Computed values

Q: What does r²SCAN+U give for MgNi4O8 (space group R-3m)?
A: The C11 is 323 GPa, the C12 is 93.5 GPa, the C13 is 50.8 GPa, the C33 is 136 GPa, the C44 is 46.8 GPa and the C14 is -4.4 GPa.

Q: What does DFT (r2SCAN) give for AlPO4 (space group P21)?
A: The C44 is 24.6 GPa, the C55 is 12.4 GPa, the C66 is 18.9 GPa, the C15 is -1.6 GPa, the C25 is 3.2 GPa and the C35 is 1.5 GPa.